* RbTlO$_{2}$ (R$\bar{3}$m): optB88-vdW (remark: doubtful) directional harmonic mean hole mass ⟨1/m$_{h}$*⟩⁻¹ 1.392 m_e
* KTlS$_{5}$ (Cm): HLE16 directional harmonic mean hole mass ⟨1/m$_{h}$*⟩⁻¹ 2.682 m_e